| formula | space group | theory | result |
|---|---|---|---|
| KPb2TiBr8 | P-1 | r2SCAN+U+rVV10 shifted to the HSE06 gap | computed absorption onset relative to the band gap 0.22 eV; optical absorption edge at 10 μm⁻¹ (direct transitions only) 4.03 eV; direct optical absorption coefficient α at λ = 589 nm 0.00 per μm; photovoltaic efficiency limit of a 0.5 μm film from direct optical transitions 4.1 % |
| ScRhInAl4 | P4/mmm | DFT (r2SCAN) | CIE L* 77; a* value -4; CIE 1976 b* coordinate 4; C*_ab 5 |
| NaMgHgSb | F-43m | DFT (r2SCAN) | computed E_gap 0.5 eV |
| MoAlSb | I4mm | DFT (r2SCAN) | Al NQCC (absolute value) 2.19 MHz; frequency of the uppermost Al NQR line 0.657 MHz; EFG V_zz (Sb) -1.05 ×10²¹ V/m²; η_Q(Sb) 0.00; Sb NQCC (absolute value) 13.8 MHz; frequency of the uppermost Sb NQR line 4.13 MHz |
| Cd2SbAt | I-42d | r2SCAN shifted to the HSE06 gap + SOC | static refractive index n(0) 3.00; high-frequency relative permittivity 9.01; refractive index at 589 nm 3.51; birefringence Δn at long wavelengths 0.041; birefringence at 589 nm 0.337; optical absorption edge at 1 μm⁻¹ (direct transitions only) 0.79 eV |
| Tl2CdNiF6 | Fm-3m | r2SCAN+U | η_Q(F) 0.00 |
| AcGaIO6 | P312 | DFT (r2SCAN) | volume per atom 14 Å³ per atom |
| La2PdPt4Al3 | P-4m2 | DFT (r2SCAN) | computed E_gap 0.0 eV |
| Rb3NaW2O8 | P-3m1 | DFT (r2SCAN) | electron eff. mass (ab plane) 0.59 m0; electron effective mass along [001] 0.77 m0 |
| V12CuAl3 | Pmmm | DFT (r2SCAN) | average V Bader charge 0.22 e; average Cu Bader charge -1.32 e; average Al Bader charge -0.45 e |
| Cu2InIrO6 | C2/c | DFT (r2SCAN) | absolute value of the spin moment μ_S at the Cu site (SOC included) 0.40 Bohr magnetons |
| Ca3Au4Sn | R-3m | DFT (r2SCAN) | heat of formation -0.7 eV/atom |